| compound | symmetry | theory | nearest-neighbour Nb–O distance [Å] | nearest-neighbour K–O distance [Å] | nearest-neighbour K–Cl distance [Å] |
|---|---|---|---|---|---|
| K5NbO4Cl2 | No. 38 | r2SCAN meta-GGA | 1.86 | 2.67 | 3.00 |